DFT results

PET-OMat-S+D3(BJ) (machine-learned potential) predicts that Sb2SeTe2 in R3m (+1% uniaxial strain along [11-20]) has a strain energy per atom of 0.384 meV atom⁻¹ and a σ$_{uniaxial}$ (tensile > 0) of 0.411 GPa. MACE-MPA-0 (machine-learned potential) predicts that Al$_2$GaBAs$_4$ in No. 111 (-1.2% isotropic strain within the (001) plane) has a strain energy per atom of 2.006 meV atom⁻¹ and a mean in-plane stress (negative in compression) of -1.284 GPa. GGA-PBEsol gives Mg$_4$Se$_3$Te in No. 8 (under biaxial strain of +3% in the (001) plane, other dimensions fixed) a strain energy per atom of 14.15 meV atom⁻¹ and a mean in-plane stress (negative in compression) of 2.602 GPa. Stillinger-Weber (force field) predicts that Cd$_2$Zn$_2$S$_3$Se in No. 156 (under uniaxial strain of +3.6% in the [1$\bar{1}$00] direction) has a strain energy per atom of 8.876 meV atom⁻¹ and a σ$_{uniaxial}$ (tensile > 0) of 3.520 GPa. PET-MAD-S 1.6 (machine-learned potential) predicts that Ti$_7$CN$_6$ in No. 166 (under uniaxial strain of -1.2% in the [1$\bar{1}$00] direction) has a strain energy per atom of 1.587 meV atom⁻¹ and a σ$_{uniaxial}$ (tensile > 0) of -4.381 GPa. rigid-ion Morse (force field) gives SrZrO$_3$ in No. 63 (-1.5% isotropic strain within the (001) plane) a strain energy per atom of 6.541 meV atom⁻¹ and a mean in-plane stress (negative in compression) of -5.102 GPa. MACE-MPA-0 (machine-learned potential) predicts that Fe$_3$CoNi$_8$ in No. 10 (+1.5% isotropic strain within the (010) plane) has a strain energy per atom of 3.999 meV atom⁻¹ and a mean in-plane stress (negative in compression) of 3.689 GPa. MACE-MPA-0 (machine-learned potential) predicts that a two-dimensional (2D) nanosheet of Ge$_2$Bi$_3$SbTe$_8$ (under an in-plane biaxial strain of -1.5%) has a strain energy per atom of 2.901 meV atom⁻¹ and an avg. in-plane σ$_{2D}$ (tension > 0) of -1.344 N/m. PET-OMat-S (machine-learned potential) predicts that ScAg2 in I4/mmm (+1.5% uniaxial strain along [110]) has a strain energy per atom of 1.673 meV atom⁻¹ and a σ$_{uniaxial}$ (tensile > 0) of 1.909 GPa. PET-OMat-S (machine-learned potential) predicts that CoAu$_2$Ag in No. 12 (under uniaxial strain of +1.6% in the [100] direction) has a strain energy per atom of 0.782 meV atom⁻¹ and a σ$_{uniaxial}$ (tensile > 0) of 0.918 GPa. GGA-PBEsol gives ZnI$_2$O$_6$ in No. 4 (under biaxial strain of +1.5% in the (001) plane, other dimensions fixed) a strain energy per atom of 1.179 meV atom⁻¹ and a mean in-plane stress (negative in compression) of 1.231 GPa. rigid-ion Morse (force field) predicts that MgZnO$_2$ in No. 166 (+4.5% strain along [0001], no Poisson relaxation) has a strain energy per atom of 18.55 meV atom⁻¹ and a σ$_{uniaxial}$ (tensile > 0) of 13.92 GPa. PET-OMat-S (machine-learned potential) predicts that MgMn$_2$Se$_3$ in No. 63 (+3% isotropic strain within the (001) plane) has a strain energy per atom of 13.14 meV atom⁻¹ and a mean in-plane stress (negative in compression) of 3.450 GPa. MACE-MPA-0 (machine-learned potential) predicts that Al$_2$CS in No. 160 (-1.2% isotropic strain within the (0001) plane) has a strain energy per atom of 4.338 meV atom⁻¹ and a mean in-plane stress (negative in compression) of -3.796 GPa. CHGNet 0.3.0 (machine-learned potential) predicts that YRh2 in Fd-3m (-1.5% biaxial strain in the (001) plane) has a strain energy per atom of 3.908 meV atom⁻¹ and a mean in-plane stress (negative in compression) of -2.429 GPa. SevenNet-l3i5 (machine-learned potential) predicts that GaAl$_2$N$_3$ in No. 8 (-3.6% strain along [100], no Poisson relaxation) has a strain energy per atom of 15.26 meV atom⁻¹ and a σ$_{uniaxial}$ (tensile > 0) of -12.61 GPa.